thermal ALD of Cu on Cu(111) from [Cu(Me-amd)]2, then H2 (doses: 10 Pa for 2 s then 100 Pa for 10 s, with 5 s purges, Me-amd: N,N'-dimethylacetamidinate) was studied in a mean-field microkinetic model on rev-vdW-DF2 (worse than guessing on published processes) (remark: this model missed its lab check; the precursor already loosens a ligand as it lands; the model has no sink for the precursor's carbon, so any that stays limits growth; unlimited, CVD-like growth from an endless supply of gas), where its net Cu atom uptake per ALD cycle at 200 °C equals 240 atoms/nm² and its net Cu atom uptake per ALD cycle at 300 °C equals 27000 atoms/nm².